Compound & Symmetry & System & Theory & Result \\
\hline
Sn3S3Se2Te & P1 & - & r²SCAN+D3(BJ) & cell parameter a 3.800 Å; lattice parameter b 6.201 Å; unit-cell parameter c 10.02 Å \\
CoPt3Se8 & R-3m & - & LDA & calculated energy band gap 0.00 eV \\
Fe4Co3Pd & I4/mmm & (100) surface, 7.7 Å film & r2SCAN & work function Φ 4.82 eV \\
Ca3RhSn3 & C2/m & - & rVV10 & density of states within about 0.4 eV of the Fermi energy 0.474 states/eV per atom \\
WCr & - & (001) film, about 13 Å thick ({110} on the underlying cubic axes), with V for the outermost Cr & r2SCAN & density of states within about 0.2 eV of the Fermi energy 0.708 states/eV per atom \\
Y6PAs5 & C2/m & neutral point defect Vac(As) (site 2 of 3), 36-atom supercell, referenced to the pure elements & PET-OMat-S (machine-learned potential) & defect formation energy 3.01 eV \\
TiCoAl & I4mm & neutral point defect Vac(Al), supercell of 27 atoms & HSE06 & density of states within about 0.4 eV of the Fermi energy 0.561 states/eV per atom \\
SnTe3 & P4/mmm & (110) surface, 9.4 Å film & r²SCAN+rVV10 & work function Φ 4.44 eV \\